## orthorhombic lithium bismuth titanium oxide (LiBiTi2O6) (Pmm2, orthorhombic)
SevenNet-0 (machine-learned potential) results
remark: without LO-TO splitting
highest zone-center phonon frequency: 762 cm⁻¹

## In2GaPAs2 (Imm2)
PET-OMat-S (machine-learned potential) results
remark: without LO-TO splitting
highest zone-center phonon frequency: 303 cm⁻¹

## AuZn (Fd-3m)
DFT-PBEsol results
remark: without LO-TO splitting
highest zone-center phonon frequency: 146 cm⁻¹

## HfMoCN (P3m1)
PET-OMAD-S (machine-learned potential) results
remark: without LO-TO splitting
highest zone-center phonon frequency: 706 cm⁻¹